Simulation summary

According to r²SCAN, CaCo5Zn7 (Imm2) has a Co 3d orbital occupancy per atom of 7.9, a centre of gravity of the occupied Co 3d states with respect to the Fermi energy of -2.29 eV, a Zn 3d orbital occupancy per atom of 10 and a centre of gravity of the occupied Zn 3d states with respect to the Fermi energy of -7.49 eV. According to r²SCAN, TiZnSn (Amm2, #38) has a mean atomic volume of 17.7 Å³ per atom.